Calculated properties

* Ni₄Pt₄Cu (space group I4/mmm): r²SCAN distance between nearest nickel atoms 2.50 Å, distance between nearest platinum atoms 2.62 Å, first-neighbor distance r(Pt–Cu) 2.65 Å
* NaLi2TlBr6 (space group R3): r2SCAN+rVV10 computed E_gap 1.94 eV
* C₁₈H₁₃BrSe (space group P1̄): r2SCAN+rVV10 shifted to the HSE06 gap principal refractive index at 589 nm (51° from a) 1.75, index of refraction at 589 nm for light polarized 24° from the c-axis 2.14, n (λ = 589 nm, E at 35° to b) 2.22
* Y₄CuTeSe₂ (space group P2/m): r2SCAN+rVV10 ε″ (interband, 3 eV) 5.6, ε″ (interband, 5 eV) 7.3